First-principles data

p(2×2) asymmetric-dimer reconstruction of clean Ge(100), surface Ge atom (bonded to 3 Ge, and to S of the adsorbate; 0.7 Å below the adsorbate-free surface's top heavy atom) beside intact adsorbed H2S, coverage 0.78 per nm² by HSE06 ΔSCF on r2SCAN+rVV10 geometries (remark: its lab check passed, but had no case like this; a 3p hole stands in for the 3d one) -> binding energy Eb of the germanium 3d5/2 level with respect to the vacuum level of the surface without adsorbates (calibrated to one measured line) 34.25 eV, Ge 3d5/2 relative binding energy (substrate line set to zero) 0.42 eV